At the r2SCAN level, ordered Cd0.2Zn0.8Se (I-4m2, No. 119) shows a band gap pressure coefficient of 57.8 meV/GPa, a calculated band gap volume deformation potential of -3.60 eV, a calculated slope of the minimum direct gap vs. ln(V/V0) of -3.60 eV and an incompressibility K of 62.2 GPa. According to r2SCAN+rVV10, Ba2Zn2Bi2O (P63/mmc) has a band gap pressure coefficient of 63.4 meV/GPa, a calculated band gap volume deformation potential of -2.97 eV, a calculated slope of the minimum direct gap vs. ln(V/V0) of -2.97 eV and an incompressibility K of 46.9 GPa. At the r2SCAN level, Al2(CN2)3 (R-3c, No. 167) shows a band gap pressure coefficient of 7.0 meV/GPa, a calculated band gap volume deformation potential of -0.66 eV, a calculated slope of the minimum direct gap vs. ln(V/V0) of 0.00 eV and an incompressibility K of 95.3 GPa. At the r2SCAN+U level, Ag2CoAlF7 (silver cobalt aluminum fluoride) (P-1, No. 2) shows a band gap pressure coefficient of 16.3 meV/GPa, a calculated band gap volume deformation potential of -1.28 eV, a calculated slope of the minimum direct gap vs. ln(V/V0) of -1.30 eV, a volume scaling exponent of the magnetic moment of -0.01 and an incompressibility K of 78.3 GPa. According to r2SCAN, ScGeF7 (P2_1/m, No. 11) has a band gap pressure coefficient of 107 meV/GPa, a calculated band gap volume deformation potential of -9.86 eV and an incompressibility K of 92.4 GPa. At the r2SCAN+U level, CoIrF6 (cobalt iridium fluoride) (R-3, No. 148) shows a band gap pressure coefficient of -19.3 meV/GPa, a calculated band gap volume deformation potential of 0.69 eV, a calculated slope of the minimum direct gap vs. ln(V/V0) of 0.40 eV, a volume scaling exponent of the magnetic moment of 0.06 and an incompressibility K of 35.5 GPa. At the r2SCAN level, Mg2ScTaO6 (magnesium scandium tantalum oxide) (R3, No. 146) shows a band gap pressure coefficient of 11.9 meV/GPa, a calculated band gap volume deformation potential of -2.06 eV, a calculated slope of the minimum direct gap vs. ln(V/V0) of -1.73 eV and an incompressibility K of 173 GPa. According to r2SCAN+rVV10, ordered Hg0.25Cd0.75S (Pmn2_1, No. 31) has a band gap pressure coefficient of 33.4 meV/GPa, a calculated band gap volume deformation potential of -2.09 eV, a calculated slope of the minimum direct gap vs. ln(V/V0) of -2.09 eV and an incompressibility K of 62.6 GPa. According to r2SCAN+rVV10, ZnIn3AsTe4 (P1, No. 1) has a band gap pressure coefficient of 49.9 meV/GPa, a calculated band gap volume deformation potential of -1.75 eV, a calculated slope of the minimum direct gap vs. ln(V/V0) of -1.75 eV and an incompressibility K of 35.0 GPa. At the r2SCAN+U level, SrLaCoO4 (strontium lanthanum cobalt oxide) (I4mm, No. 107) shows a band gap pressure coefficient of -2.3 meV/GPa, a calculated band gap volume deformation potential of 0.38 eV, a calculated slope of the minimum direct gap vs. ln(V/V0) of -2.91 eV and an incompressibility K of 162 GPa. According to r2SCAN, SrCu3Hf4O12 (strontium copper hafnium oxide) (Im-3, No. 204) has a band gap pressure coefficient of 3.3 meV/GPa, a calculated band gap volume deformation potential of -0.68 eV, a calculated slope of the minimum direct gap vs. ln(V/V0) of -0.55 eV, a volume scaling exponent of the magnetic moment of 0.13 and an incompressibility K of 209 GPa. According to r2SCAN, Na2GeO3 (Cmc21) has a band gap pressure coefficient of 57.4 meV/GPa, a calculated band gap volume deformation potential of -3.44 eV and an incompressibility K of 60.0 GPa.